DFT results

At the r²SCAN level, LiAg₂VO₄ (I4̄2m, no. 121) shows a bulk modulus of 76 GPa.
When FeO (wüstite, Fm-3m) is measured, the bulk modulus is 150 GPa (298 K, DAC XRD compression). According to r²SCAN, ferrous oxide (C2/m, no. 12) has a bulk modulus of 166 GPa.
According to r2SCAN+rVV10, Li₄CdZnIn₄Se₄S₆ (C2, no. 5) has a bulk modulus of 45 GPa.
According to r²SCAN, FeB₃ (P2₁/m, no. 11) has a bulk modulus of 284 GPa.